Simulation summary

crystal, space group, theory, electron DOS effective mass [m_0], effective DOS Nc (T = 300 K) [cm^-3], energy of the next conduction band above the lowest one [eV], hole effective mass mp* [m_0], valence band DOS mass [m_0], Nv at 300 K [cm^-3]
Rb3KMg2Cl8, "P-3m1, No. 164", r2SCAN+rVV10, 0.45, 7.6e+18, 1.79, 30, 20, 2.3e+21